First-principles data

monoclinic (P21/c) HfO2 with Y on 6.25% of the cation sites and compensating vacancies on 1.56% of the O sites, with the dopants filling adjacent cation planes in turn, normal to the polar phase's b axis, stress-free, Hf30Y2O63 cell by HSE06 (remark: not checked against measurements) => orientationally averaged ε$_{∞}$ 4.21
polar orthorhombic (Pca21) HfO$_{2}$ with Sc on 3.12% of the cation sites and P on 3.12% of the cation sites, stress-free, one quasi-random Hf30ScPO64 cell by r²SCAN+rVV10 (remark: not checked against measurements) => orientationally averaged ε$_{∞}$ 4.66
tetragonal (P42/nmc) phase of HfO$_{2}$ doped with Lu on 6.25% of cation sites, with 1.56% of the O sites vacant for charge compensation, clamped to the polar phase's (001) plane at +2% biaxial strain, in its own lowest orientation, one quasi-random Hf30Lu2O63 cell by PBEsol (remark: not checked against measurements; the tetragonal cell is distorted, and is tetragonal only on average) => orientationally averaged ε$_{∞}$ 4.92